Simulation summary

crystal; space group; system; method; remark; result
Ce-doped antipolar orthorhombic Pbca Hf0.5Zr0.5O2 with 6.25% of the cation sites occupied by Ce; -; polar-phase (111) in-plane lattice, ε∥ = -1%, this phase in its lowest-energy epitaxial orientation, single quasirandom Hf15Zr15Ce2O64 supercell; r2SCAN+rVV10; -; "average QTAIM atomic charge of Ce 2.41 e; average QTAIM atomic charge of Hf 2.73 e; average QTAIM atomic charge of Zr 2.69 e; average QTAIM atomic charge of O -1.34 e"
bare hexagonal La2O3(0001); -; reaction HfCl4 → HfCl3* + Cl* (dissociative adsorption), in-plane supercell area 1.20 nm²; transition-state theory on rev-vdW-DF2//r2SCAN+rVV10; "r2SCAN+rVV10 missed its lab check on barriers; a lower path may exist; the saddle may be that of another motion"; "log k (base 10, s⁻¹) referenced to the adsorbed state, T = 100 °C 4.3; log k (base 10, s⁻¹) referenced to the adsorbed state, T = 200 °C 6.0; log k (base 10, s⁻¹) referenced to the adsorbed state, T = 300 °C 7.1; log k (base 10, s⁻¹) referenced to the adsorbed state, T = 400 °C 7.9"
bare Cu(111) versus amorphous SiO2 with 4.1 OH per nm²; -; "initial uptake of Hf(NO3)4 after the inhibitor acetylacetone (enol) (100 Pa; a full layer wherever it stays), precursor at 10 Pa"; transition-state theory on r2SCAN+rVV10 (no better than guessing on published processes); "this method missed its lab check on sticking probabilities; first steps on ideal surfaces, not a film's selectivity; one patch of a glass that a learned potential made; the limits are for a further step that takes 1 s or no time; the slab has a lower form; this approach missed its lab check on selectivity; uptake on Cu(111) may be too high"; "lower bound on the base-10 logarithm of the uptake rate on Cu(111) relative to SiO2 at 150 °C 0.0; upper bound on log10 of the uptake-rate ratio, Cu(111) to SiO2, at 150 °C 1.8"
InGaZnO4:Nb (R3m, 25% substitution on the In site, [Nb] = 3.1×10²¹ cm⁻³); -; crystal with Ga and Zn in separate layers, periodic array of neutral dopants, at the undoped r2SCAN lattice, site symmetry 3m, no spin-orbit coupling; r2SCAN; "not checked against measurements; another form is close in energy, and other methods may prefer it; dopant states pin the Fermi level, so the carrier count is an estimate"; "magnetic moment per impurity atom 1.55 μ_B; Nb local moment 1.14 μ_B; mag. moment on the atoms bonded to Nb -0.02 μ_B"
*SiBrCH3 → *SiCH3 + *Br on t-MoSi2(112) (tetragonal phase, Si-terminated); -; -; harmonic transition-state theory on optB88-vdW//rev-vdW-DF2; "the same calculation in rev-vdW-DF2 missed its lab check on barriers; the surface itself rearranges"; log10 kb (s⁻¹ per site, unit coverages) at 300 °C 8.1
GaN in the flat-layer P6_3/mmc-type hexagonal structure (planarity imposed), 16.7% of cation sites occupied by Gd; -; epitaxially strained to the (0001) plane of the wurtzite phase at 0% biaxial strain, single Ga40Gd8N48 SQS; LDA; not checked against measurements; ΔE relative to the wurtzite film 455.4 meV per formula unit
the gas-phase reaction [Ti(OMe)4]2 → 2 Ti(OMe)4; -; -; a collision-limit estimate on PBE0-D3(BJ); "not checked against measurements; at the collision or kT/h limit"; log10 k∞ (s⁻¹), upper bound, 400 °C 13.1
TiSi2; Cmcm; interstitial Ti, having pushed one Si off its site; r2SCAN + defect scattering theory; "not checked against measurements; less reliable, as a host atom has left its site; another form may be the real one"; "Δρ0,avg/c in the dilute limit 62.1 μΩ cm per at.%; specific residual resistivity along the a axis (dilute limit) 40.1 μΩ cm per at.%; dilute-limit defect resistivity per at.% for current along b 109 μΩ cm per at.%; out-of-plane (c-axis) residual resistivity per at.%, dilute limit 36.9 μΩ cm per at.%"
gas-phase dissociative ionization e⁻ + As(OMe)3 → As(OMe)2 + OCH3⁺ (rearranged) + 2 e⁻; -; -; ωB97M-V//ωB97X-D3(BJ); not checked against measurements; reaction threshold energy from thermochemistry at 0 K 10.44 eV
NiAl; Pm-3m; randomly placed interstitial C atoms, 6.1 per 100 lattice sites, begun on the site that a learned potential chose, atoms at rest, averaged over directions; LDA + Kubo-Greenwood on PBEsol geometries; "not checked against measurements; the interstitials may not be on their most stable site; another site could change it twofold or more; many interstitials left their starting site"; "residual (zero-temperature) resistivity 86.2 uOhm cm; concentration-normalised residual resistivity of the defects 14 μΩ cm per % of sites"
alpha-gallium(III) oxide; R-3c; H_i, defect charge +1, conc. 1E20 cm-3, w/o free-carrier scattering, directional avg.; HSE06 (partly with r2SCAN force constants) + T-matrix and Boltzmann transport; "the same calculation in r2SCAN missed its lab check on dopants that give free carriers; the defect's scattering is probably a little low"; "phonon thermal conductivity at 200 K 22.6 W/mK; phonon thermal conductivity at 400 K 10.1 W/mK; phonon thermal conductivity at 600 K 6.73 W/mK"
Zr_W + H adatom pair in a suspended 2H-WSe2 monolayer; -; -; rev-vdW-DF2; "the same atoms are lower as another defect; not checked against measurements"; pairing energy (energy released on pairing) for neutral pair from neutral constituents 1.54 eV